First-principles data

vacuum-separated Hf0.5Zr0.5O2 (101) slab containing 8 cation planes and constructed from the non-centrosymmetric orthorhombic structure (space group Pca2_1), polar axis c, Hf and Zr in alternate planes, at -3% biaxial strain, with 1 × (OH⁻ added on the positive face and H⁺ added on the negative face) per 35 Å² cell by r2SCAN+rVV10 (remark: not checked against measurements) => effective co-ordination number of cation layer 7, counting inwards from the face with positive bound polarisation charge 6.4, effective co-ordination number of cation layer 8, counting inwards from the face with positive bound polarisation charge 5.1